First-principles data

[rev-vdW-DF2] orthorhombic Ti₂Nb₂SeS [Imma] (remark: doubtful: it includes the strain energy of another functional's geometry): E_f = -0.88 eV per atom
[LDA] orthorhombic Ga₂Al₃P₃As₂ [Imm2] (remark: doubtful): m_e* = 0.36 m0
[PET-OMat-S+D3(BJ) (machine-learned potential)] monoclinic MgVI₃Br [C2/m]: G_VRH = 11.82 GPa, modulus of elasticity (Hill average) = 29.55 GPa, maximum phonon frequency at Γ (simulation cell) = 259.3 cm⁻¹, mixing enthalpy with respect to P2/m MgVI₄ and P2/m MgVBr₄ = 6.813 meV per atom, VRH Poisson's ratio = 0.250
[Stillinger-Weber (force field)] monoclinic Hg₄SSe₃ [Cm]: G_VRH = 20.01 GPa, modulus of elasticity (Hill average) = 53.56 GPa, VRH Poisson's ratio = 0.339, polycrystalline longitudinal sound velocity = 3.176 km s⁻¹, transverse sound velocity v_t of the polycrystalline aggregate = 1.568 km s⁻¹, Debye temperature Θ_D from the average sound velocity = 174.0 K
[DSH] hexagonal CsBr [P6₃/mmc]: theoretical band gap = 7.63 eV; vs experiment: CsBr (Pm-3m): band gap 7.3 eV
[N12-SX] tetragonal BaGeF₄ [P4/mmm]: theoretical band gap = 4.60 eV
[HSE06+D3(BJ)] InGaTe2 [P3m1]: atomic volume = 31.1 Å³ per atom
[HSE06] tetragonal Ag₂CuTaTe₄ [P4̄2m], at 1.5 GPa: theoretical band gap = 1.80 eV
[PBEsol] trigonal In₃Al₃P₅As [P3m1] (remark: without LO-TO splitting): highest optical phonon frequency at Γ = 439 cm⁻¹
[PET-OMat-S (machine-learned potential)] orthorhombic Cs₂SnBrI₃ [Immm]: E_f = -1.32 eV per atom
[optB88-vdW] Sc2S [P4/nmm], +1.5% biaxial strain in the (100) plane, other dimensions held: theoretical band gap = 0.00 eV
[r²SCAN+D3(BJ)-ATM] rhombohedral Rb₃Sc₂AlSb₃H₃ [R3] (remark: doubtful): harmonic mean of the directional hole effective masses = 3.256 m0
[PBEsol] rhombohedral Pb₃SiO₈ [R3̄] (remark: doubtful: the gap is so narrow that the bands may be crossed or inverted): theoretical min. direct gap = 0.314 eV
[WC] BaSr2O3 [Immm]: m_e* = 0.57 m0
[LDA] tetragonal Cd₄SnS₅ [I4/mmm], same cell size and shape as Pb₄SnS₅: theoretical band gap = 0.00 eV
[PET-OMAD-S (machine-learned potential)] cubic ZrIr₂In [Fm3̄m]: E_f = -0.54 eV per atom